Calculated properties

Compound & System & Theory & Remark & Pt 4f7/2 core-level binding energy (CLBE, Fermi-level reference, aligned to one measured peak) [eV] & Pt 4f7/2 CLS relative to the substrate component [eV] \\
\hline
clean Pt(111) & surface Pt atom (bonded to 9 Pt, and to N of the adsorbate; 0.1 Å above the adsorbate-free surface's top heavy atom; one of 2 alike) beside reacted SiH(NMe2)3 (split into C6H18N3Si (on Pt) and H (on Pt)), surface coverage 0.94 nm⁻² & RPBE ΔSCF on r2SCAN+rVV10 geometries & its lab check passed, but had no case like this; other products may be lower & 71.26 & 0.20 \\